Q: What does r2SCAN give for an O atom (bonded to 2 In and 2 Ga; 2.97 Å from the defect) at an O vacancy holding one H (charge +1; as H on metal; the missing O was bonded to 2 Ga and 1 Zn; nearest metals Ga at 1.9 Å, Zn at 2.7 Å, Ga at 3.1 Å, Zn at 3.2 Å and Ga at 3.3 Å) in a-InGaZnO$_4$ at a low density of 5.24 g/cm³ (remark: not checked against measurements; a learned potential made the glass; without the cell's charged background, about 0.2 eV higher per unit of positive charge; with the core hole its sign may differ)?
A: The O 1s binding energy shift in the initial-state approximation, relative to the O mean in the pristine film is 0.38 eV and the initial-state O 1s core-level binding energy shift relative to the same atom in the defect-free structure is 0.07 eV.